DFT results

Calculations on Ce3NpO8 (space group R-3m) with r²SCAN yield a volumetric mass density of 8.13 g/cc, an energy above the convex hull of competing phases of 1 meV/atom and an E_coh per atom of 6.96 eV atom⁻¹.
Calculations on Cu2MnAl-type Fe2CrGa with PBEsol yield a volumetric mass density of 8.78 g/cc and a total density of states (TDOS) at EF of 0.94 per eV per atom.
With PBE, we obtain for Pr3Zn11 (space group Immm) a volumetric mass density of 6.66 g/cc, an energy above the convex hull of competing phases of 153 meV/atom and a total density of states (TDOS) at EF of 0.51 per eV per atom.
With r²SCAN, we obtain for YMn6GaGe5 (space group P-6m2) a volumetric mass density of 7.10 g/cc, an energy above the convex hull of competing phases of 42 meV/atom, an E_coh per atom of 3.81 eV atom⁻¹ and a total density of states (TDOS) at EF of 0.55 per eV per atom.
With r2SCAN+rVV10, we obtain for ordered MnI1.5Br0.5 (space group P3m1) a volumetric mass density of 4.98 g/cc, an energy above the convex hull of competing phases of 13 meV/atom and an E_coh per atom of 3.03 eV atom⁻¹.
Calculations on K14Co8O23 (space group C2/m) with r2SCAN+U yield a volumetric mass density of 2.97 g/cc and an energy above the convex hull of competing phases of 34 meV/atom.
With PBE, we obtain for TlTaB2O6 (space group Pmn21) a volumetric mass density of 5.72 g/cc, an energy above the convex hull of competing phases of -27 meV/atom and an E_coh per atom of 6.52 eV atom⁻¹.
Calculations on SmMg3Rh4 (space group P4/mmm) with r²SCAN yield a volumetric mass density of 8.09 g/cc, an energy above the convex hull of competing phases of 52 meV/atom and a total density of states (TDOS) at EF of 0.43 per eV per atom.
Calculations on HfPd3 (space group Pm-3m) with PBE yield a volumetric mass density of 12.77 g/cc, an energy above the convex hull of competing phases of 13 meV/atom, an E_coh per atom of 5.24 eV atom⁻¹ and a total density of states (TDOS) at EF of 0.15 per eV per atom.
Calculations on RbPdH (space group Cmcm) with r²SCAN yield a volumetric mass density of 4.40 g/cc and an E_coh per atom of 2.65 eV atom⁻¹.
With r2SCAN+D4, we obtain for C2H4OBr2 (space group P-1) (ISPIN = 1) a volumetric mass density of 2.77 g/cc.
Calculations on ScTa4N5 (space group R-3m) with r²SCAN yield a volumetric mass density of 13.02 g/cc, an energy above the convex hull of competing phases of 34 meV/atom, an E_coh per atom of 7.51 eV atom⁻¹ and a total density of states (TDOS) at EF of 0.04 per eV per atom.
With r²SCAN, we obtain for Pt5ZnP (space group P4/mmm) a volumetric mass density of 16.96 g/cc, an energy above the convex hull of competing phases of -44 meV/atom, an E_coh per atom of 5.22 eV atom⁻¹ and a total density of states (TDOS) at EF of 0.40 per eV per atom.
Calculations on TaMoC (space group P21212) with r²SCAN yield a volumetric mass density of 12.26 g/cc, an E_coh per atom of 7.49 eV atom⁻¹ and a total density of states (TDOS) at EF of 0.36 per eV per atom.
Calculations on Ti3O4 (space group I4/mmm) with PBE yield a volumetric mass density of 4.88 g/cc, an energy above the convex hull of competing phases of 28 meV/atom, an E_coh per atom of 6.81 eV atom⁻¹ and a total density of states (TDOS) at EF of 0.33 per eV per atom.
With r²SCAN, we obtain for Cs2SiSe3 (space group C2/m) a volumetric mass density of 3.88 g/cc, an energy above the convex hull of competing phases of -33 meV/atom and an E_coh per atom of 3.46 eV atom⁻¹.